Computed values

compound  system  functional  remark  result
InGaZnO4 quenched into the amorphous state at 270 K ps⁻¹  Zn atom (bonded to 4 O; 2.42 Å from the defect) at interstitial H (charge -1; as H on metal; nearest metals Zn at 1.7 Å, Zn at 1.7 Å, Zn at 2.4 Å, Zn at 2.5 Å and Zn at 3.0 Å)  LAK on r2SCAN geometries  such values missed their lab check; a learned potential made the glass; usually not the lowest form at this charge  zinc-67 quadrupolar coupling C_Q 30.9 MHz
a-In–Ga–Zn–O with cation ratio In:Ga:Zn = 2:1:2  Zn atom (bonded to 4 O; 2.99 Å from the defect) at an O vacancy holding one H (charge -1; as H on metal; the missing O was bonded to 2 In and 2 Zn; nearest metals In at 2.2 Å, In at 2.2 Å, Zn at 2.5 Å, Zn at 2.9 Å and Zn at 3.0 Å)  HSE06 on r2SCAN geometries  such values missed their lab check; a learned potential made the glass; it may ionize in a larger cell; metals trap two of the electrons, and in HSE06 such forms are almost never as stable as charge +1; includes a lasting rearrangement of the glass  zinc-67 quadrupolar coupling C_Q 25.7 MHz
a-In–Ga–Zn–O with cation ratio In:Ga:Zn = 3:1:2  Zn atom (bonded to 4 O; 3.68 Å from the defect) at interstitial H (charge -1; as H on metal; nearest metals Zn at 1.7 Å, Zn at 1.7 Å, In at 3.0 Å, In at 3.2 Å and Ga at 3.3 Å)  HSE06 on r2SCAN geometries  such values missed their lab check; a learned potential made the glass; the structure isn't a minimum in HSE06; usually not the lowest form at this charge; includes a lasting rearrangement of the glass  zinc-67 quadrupolar coupling C_Q -14.1 MHz
amorphous In-Ga-Zn oxide (In:Ga:Zn = 1:1:2)  Zn atom (bonded to 4 O; 3.02 Å from the defect) at interstitial H (charge -1; as a hydroxyl; nearest metals Zn at 2.5 Å, In at 2.6 Å, Zn at 2.6 Å, Zn at 2.9 Å and Zn at 3.0 Å)  r²SCAN  such values missed their lab check; a learned potential made the glass; it may ionize in a larger cell; metals trap two of the electrons, and in HSE06 such forms are almost never as stable as charge +1; includes a lasting rearrangement of the glass  zinc-67 quadrupolar coupling C_Q 26.4 MHz; quadrupolar asymmetry 0.33
amorphous In-Ga-Zn oxide (In:Ga:Zn = 4:2:3)  Zn atom (bonded to 4 O; 2.98 Å from the defect) at interstitial H (charge -1; as H on metal; nearest metals In at 1.8 Å, Zn at 2.3 Å, In at 2.8 Å, Zn at 3.0 Å and Zn at 3.1 Å)  LAK on r2SCAN geometries  such values missed their lab check; a learned potential made the glass; usually not the lowest form at this charge  zinc-67 quadrupolar coupling C_Q -13.7 MHz
indium zinc oxide (amorphous, 1 In per 3 Zn)  Zn atom (bonded to 4 O; 2.69 Å from the defect) (the lower in coupling of 2 such) at an O vacancy holding one H (charge +1; as H on metal; the missing O was bonded to 2 In and 1 Zn; nearest metals Zn at 1.8 Å, In at 2.1 Å, Zn at 2.7 Å, In at 2.7 Å and Zn at 2.9 Å)  r²SCAN  such values missed their lab check; a learned potential made the glass; includes a lasting rearrangement of the glass  zinc-67 quadrupolar coupling C_Q -23.9 MHz; quadrupolar asymmetry 0.82
a-In–Ga–Zn–O with cation ratio In:Ga:Zn = 1:2:1  Zn atom (bonded to 4 O; 3.37 Å from the defect) at an O vacancy holding one H (charge +1; as H on metal; the missing O was bonded to 3 Ga; nearest metals Ga at 1.7 Å, Ga at 2.7 Å, Zn at 3.2 Å, Ga at 3.3 Å and Zn at 3.5 Å)  HSE06 on r2SCAN geometries  such values missed their lab check; a learned potential made the glass  zinc-67 quadrupolar coupling C_Q -28.0 MHz
gallium zinc oxide (amorphous, 1 Ga per 1 Zn)  Zn atom (bonded to 4 O; 2.80 Å from the defect) at interstitial H (charge -1; as a hydroxyl; nearest metals Ga at 2.3 Å, Zn at 2.5 Å, Zn at 2.8 Å, Zn at 2.9 Å and Zn at 3.0 Å)  LAK on r2SCAN geometries  such values missed their lab check; a learned potential made the glass; metals trap two of the electrons, and in HSE06 such forms are almost never as stable as charge +1; includes a lasting rearrangement of the glass  zinc-67 quadrupolar coupling C_Q 22.5 MHz
a-In–Ga–Zn–O with cation ratio In:Ga:Zn = 1:1:4  Zn atom (bonded to 4 O at 1.90 to 2.06 Å) (the higher in coupling of 2 such), quenched structure 2, no defects  LAK on r2SCAN geometries  such values missed their lab check; a learned potential made the glass  zinc-67 quadrupolar coupling C_Q 19.6 MHz
a-In–Ga–Zn–O with cation ratio In:Ga:Zn = 2:1:1  Zn atom (bonded to 5 O; to 4 O without the defect; 2.35 Å from the defect) at interstitial H (charge +1; as a hydroxyl; nearest metals Zn at 2.3 Å, Ga at 2.4 Å, Zn at 2.9 Å, Zn at 3.0 Å and In at 3.0 Å)  LAK on r2SCAN geometries  such values missed their lab check; a learned potential made the glass; the structure isn't a minimum in HSE06  zinc-67 quadrupolar coupling C_Q 16.5 MHz
gallium zinc oxide (amorphous, 1 Ga per 2 Zn)  Zn atom (bonded to 4 O; 3.97 Å from the defect) (the lower in coupling of 2 such) at an O vacancy holding one H (charge -1; as H on metal; the missing O was bonded to 2 Ga and 1 Zn; nearest metals Ga at 1.6 Å, Ga at 1.7 Å, Zn at 2.1 Å, Zn at 2.6 Å and Zn at 3.5 Å)  r²SCAN  such values missed their lab check; a learned potential made the glass; metals trap two of the electrons, and in HSE06 such forms are almost never as stable as charge +1  zinc-67 quadrupolar coupling C_Q 23.4 MHz; quadrupolar asymmetry 0.87
a-In–Ga–Zn–O with cation ratio In:Ga:Zn = 1:3:2  Zn atom (bonded to 5 O; 3.87 Å from the defect) at an O vacancy holding one H (charge -1; as H on metal; the missing O was bonded to 2 In and 1 Ga; nearest metals Ga at 1.8 Å, In at 1.8 Å, In at 2.0 Å, Ga at 3.2 Å and Ga at 3.2 Å)  LAK on r2SCAN geometries  such values missed their lab check; a learned potential made the glass; it may ionize in a larger cell; metals trap two of the electrons, and in HSE06 such forms are almost never as stable as charge +1  zinc-67 quadrupolar coupling C_Q -15.8 MHz
indium zinc oxide (amorphous, 1 In per 1 Zn)  Zn atom (bonded to 5 O; 2.74 Å from the defect) at interstitial H (charge -1; as H on metal; nearest metals In at 1.8 Å, Zn at 2.3 Å, Zn at 2.6 Å, Zn at 2.7 Å and In at 3.2 Å)  HSE06 on r2SCAN geometries  such values missed their lab check; a learned potential made the glass; usually not the lowest form at this charge  zinc-67 quadrupolar coupling C_Q 21.4 MHz
indium zinc oxide (amorphous, 1 In per 5 Zn)  Zn atom (bonded to 4 O; 3.80 Å from the defect) at an O vacancy holding one H (charge +1; as H on metal; the missing O was bonded to 4 Zn; nearest metals Zn at 2.0 Å, Zn at 2.1 Å, Zn at 2.2 Å, Zn at 2.6 Å and Zn at 3.6 Å)  LAK on r2SCAN geometries  such values missed their lab check; a learned potential made the glass; includes a lasting rearrangement of the glass  zinc-67 quadrupolar coupling C_Q 15.8 MHz
amorphous In-Ga-Zn oxide (In:Ga:Zn = 1:3:6)  Zn atom (neighbours O at 1.90, 1.90, 2.04 and 2.19 Å; nearest metal Ga at 2.82 Å; 2.99 Å from the defect) at interstitial H (charge +1; as a hydroxyl; nearest metals Zn at 2.5 Å, Zn at 2.5 Å, In at 2.7 Å, Ga at 2.9 Å and Zn at 3.0 Å)  LAK on r2SCAN geometries  such values missed their lab check; a learned potential made the glass; the structure isn't a minimum in HSE06  zinc-67 quadrupolar coupling C_Q -34.2 MHz; quadrupolar asymmetry 0.67
indium zinc oxide (amorphous, 1 In per 2 Zn)  Zn atom (bonded to 5 O; to 4 O without the defect; 2.59 Å from the defect) at interstitial H (charge -1; as a hydroxyl; nearest metals Zn at 2.3 Å, Zn at 2.6 Å, Zn at 2.6 Å, Zn at 2.6 Å and Zn at 2.7 Å)  HSE06 on r2SCAN geometries  such values missed their lab check; a learned potential made the glass; it may ionize in a larger cell; metals trap two of the electrons, and in HSE06 such forms are almost never as stable as charge +1  zinc-67 quadrupolar coupling C_Q -21.3 MHz